Within r2SCAN+rVV10, ZnWO<sub>4</sub> (C2/c) is found to have a heat of formation of -2.1 eV per atom. Measurements on ZnWO4 (P2/c) find a formation enthalpy of -1235 kJ/mol (298 K).

A chemically disordered alloy of CaSrO (24.6% Ca) (Fm-3m) was studied in r²SCAN, where its heat of formation equals -3.0 eV per atom.

Within r²SCAN, Hf3ZrO8 (I-42m) is found to have a heat of formation of -3.7 eV per atom.

A random alloy of Hg0.939Pb0.061Te (F-43m) was studied in r2SCAN+rVV10 (remark: The cell didn't keep the structure that is given, since its atoms moved up to 2.0 Å from their sites, so its values are those of a distorted form; The semilocal gap was 0.24 eV narrower at other k-points than at the end members' valleys, so the gap is too wide by about that), where its heat of formation equals -0.2 eV per atom.

A chemically disordered alloy of LiNb<sub>0.75</sub>Ta<sub>0.25</sub>O<sub>3</sub> (R3c) was studied in r²SCAN, where its heat of formation equals -2.8 eV per atom.

Ti4GeN2 (Cmcm) was studied in r²SCAN, where its heat of formation equals -1.4 eV per atom.

Within r²SCAN, a chemically disordered alloy of HfMnAl (P6<sub>3</sub>/mmc) is found to have a heat of formation of -0.4 eV per atom.

Within r²SCAN, Zr<sub>4</sub>Al<sub>3</sub>C<sub>6</sub> (P6<sub>3</sub>/mmc) is found to have a heat of formation of -0.7 eV per atom.